{"compound": "Ti2SiC", "space_group": "P63/mmc", "method": "DFT (r2SCAN)", "bulk modulus [GPa]": 175}
{"compound": "ScAgGe", "space_group": "P-62m", "method": "DFT (r2SCAN)", "bulk modulus [GPa]": 103}
{"compound": "AlC3Ta4 MAX phase", "method": "DFT (r2SCAN)", "bulk modulus [GPa]": 248, "measured": "bulk modulus = 261 GPa (high-pressure X-ray diffraction)"}
{"compound": "Pd7ZnP2", "space_group": "I4/mmm", "method": "DFT (r2SCAN)", "bulk modulus [GPa]": 172}
{"compound": "K2NaGaAs2", "space_group": "Ibam", "method": "r2SCAN+rVV10", "bulk modulus [GPa]": 26}
{"compound": "CsLa3Te4", "space_group": "P63/mmc", "method": "r2SCAN+rVV10", "bulk modulus [GPa]": 39}
{"compound": "O4ReV", "space_group": "C2/m", "method": "DFT (r2SCAN)", "bulk modulus [GPa]": 260}
{"compound": "AuGaSm", "space_group": "Pnma", "method": "DFT (r2SCAN)", "bulk modulus [GPa]": 94}
{"compound": "CoGaZn", "space_group": "P4/nmm", "method": "DFT (r2SCAN)", "bulk modulus [GPa]": 136}
{"compound": "Bi3In3Se8", "space_group": "R-3m", "method": "r2SCAN+rVV10", "bulk modulus [GPa]": 52}
{"compound": "Co2Ge3O8", "space_group": "Pmn21", "method": "DFT (r2SCAN)", "bulk modulus [GPa]": 173}
{"compound": "BO6Sc3", "space_group": "Pnma", "method": "DFT (r2SCAN)", "bulk modulus [GPa]": 177}